1. Sc₂SnTe₄ in C2/m, monoclinic: r2SCAN+rVV10 shifted to the HSE06 gap long-wavelength refractive index 3.56, optical permittivity ε_opt 12.7, refractive index at 589 nm 4.64, long-wavelength birefringence 0.201, Δn(589 nm) 0.927, optical absorption edge at 1 μm⁻¹ (direct transitions only) 1.06 eV
2. KLi₆ZrO₆ in R3̄m, rhombohedral: HSE06 hybrid DFT maximum absolute site-projected moment within O spheres 0.17 μ_B
3. Sc₄BiP₂ in Cmcm, orthorhombic: r2SCAN meta-GGA average QTAIM atomic volume of Sc 13.3 Å3, average QTAIM atomic volume of Bi 41.3 Å3, average QTAIM atomic volume of P 29.2 Å3
4. TiRuSi in Pnma, orthorhombic: r2SCAN meta-GGA real permittivity ε′ at 633 nm 10, imaginary part of the dielectric constant at a wavelength of 633 nm 27